First-principles data

| crystal | system | functional | remark | result |
|---|---|---|---|---|
| the aqueous cleavage of the Si-Si bond of SiH(SiH3)2-SiH3 (a cluster model of silicon) by water | 6 further explicit waters, in pure water, associative path | LC-ωPBE-D3(BJ)/SMD//B3LYP-D4 | this method missed its lab check | Gibbs energy barrier at 25 °C (largest rise from the reactants or any minimum reached first) 149.5 kJ/mol; log10 of the Eyring rate per bond in s⁻¹ (25 °C, in pure water) -13.4 |
| aqueous-phase Si–N bond scission in the SiCN cluster model Si(CH2SiH3)(OH)2-NHSiH3 by HF in the presence of H3PO4 | associative route in 1 M pre-associated etchant with 3 extra explicit solvent waters | ωB97M-V/SMD//B3LYP-D4 | this method missed its lab check; ωB97M-V's Si-N barriers are far below those from measured etch rates | Gibbs energy barrier at 25 °C (largest rise from the reactants or any minimum reached first) 44.0 kJ/mol; log10 of the Eyring rate per bond in s⁻¹ (25 °C, 1 mol/L of preassociated etchant) 5.1 |
| HF attack on a Sc(OH)F(H2O)-NHSc(OH)2(H2O) cluster representing ScN with Sc–N bond rupture in aqueous medium | plus 3 explicit H2O, etchant conc. 1 M, route beginning with attachment of the incoming group to the metal | r²SCAN-D4/SMD//B3LYP-D4 | this method missed its lab check; the metal has fewer neighbors than in many solids, so may react far more easily than its film; the metal may hold too few waters; ωB97M-V's barriers on metals are below measured ones; forms with a further bridge, which can be much lower, were left out | Gibbs energy barrier at 25 °C (largest rise from the reactants or any minimum reached first) 39.1 kJ/mol; log10 of the Eyring rate per bond in s⁻¹ (25 °C, 1 mol/L of etchant) 5.9 |
| the aqueous oxidation of the Si-Si bond of SiH(SiH3)2-SiH3 (a cluster model of silicon) by HO2⁻ | 2 further explicit waters, etchant at 1 mol/L, multistep oxidation | ωB97M-V/C-PCM//B3LYP-D4 | this method missed its lab check | Gibbs energy barrier at 25 °C (largest rise from the reactants or any minimum reached first) 44.1 kJ/mol; log10 of the Eyring rate per bond in s⁻¹ (25 °C, 1 mol/L of etchant) 5.1 |